First-principles data

Compound; Symmetry; Case; Functional; Result
monoclinic ordered Hf0.25Ti0.75O2; Cm, No. 8; (001) in-plane biaxial strain of -0.75%; GFN1-xTB (tight binding); mean atomic volume 11.1 Å3/atom
T2-MgAl2C2; P-3m1, No. 164; -; HSE06@PBE; theoretical electronic band gap 2.50 eV